Calculations on Co(0001) on CdF2(111) (fluorite type) with r²SCAN+rVV10 yield an interfacial spacing d of 2.13 Å.

Calculations on In(101) on LaAlO3(10−14) (rhombohedral perovskite type) with r²SCAN+rVV10 yield an interfacial spacing d of 2.28 Å.

Calculations on RuAl(110) on CaZrO3(001) (orthorhombic perovskite structure) with r²SCAN+rVV10 yield an interfacial spacing d of 2.25 Å.

Calculations on W(110) on KBr(110) (rock salt type) with r²SCAN+rVV10 yield an interfacial spacing d of 2.51 Å.

Calculations on Pt(111) on Ti-ended Ti2AlN(0001) (211 MAX structure) with r²SCAN+rVV10 yield an interfacial spacing d of 2.18 Å.

With r²SCAN+rVV10, we obtain for Hf(0001) on HfO2(111) (baddeleyite structure) an interfacial spacing d of 1.33 Å.

With r²SCAN+rVV10, we obtain for Ir(111) on Sr-ended SrHfO3(010) (orthorhombic perovskite type) an interfacial spacing d of 2.36 Å.

Calculations on Cu(111) on Bi2O3(010) (bismite type) with r²SCAN+rVV10 yield an interfacial spacing d of 1.96 Å.

Calculations on Hf(0001) on Pd2Si(11−21) (Fe2P structure) with r²SCAN+rVV10 yield an interfacial spacing d of 2.09 Å.

With r²SCAN+rVV10, we obtain for Cu(111) on SrF2(111) (fluorite type) an interfacial spacing d of 2.42 Å.

With r²SCAN+rVV10, we obtain for Co(0001) on Pd2Si(11−21) (Fe2P type) an interfacial spacing d of 1.93 Å.

With r²SCAN+rVV10, we obtain for Ag(111) on HfO2(100) (polar orthorhombic hafnia structure) an interfacial spacing d of 2.21 Å.

With r²SCAN+rVV10, we obtain for TiAl(101) on K-ended KMgF3(001) (cubic perovskite type) (remark: the interface didn't stay intact) an interfacial spacing d of 2.39 Å.

With r²SCAN+rVV10, we obtain for CoAl(110) on SrO(001) (rock salt structure) an interfacial spacing d of 2.68 Å.

With r²SCAN+rVV10, we obtain for Rh(111) on CaO(110) (rock salt type) an interfacial spacing d of 2.27 Å.

Calculations on Tl(0001) on ZrO2(210) (polar orthorhombic hafnia structure) with r²SCAN+rVV10 yield an interfacial spacing d of 2.25 Å.